Task: estimate the r²SCAN+rVV10 result for H in an interstitial position in Bi3SbTe6 (R-3m) (ordered phase of the alloy).
Answer: minimum H–Te interatomic distance in charge state +1 1.77 Å and minimum H–Sb interatomic distance in charge state -1 1.74 Å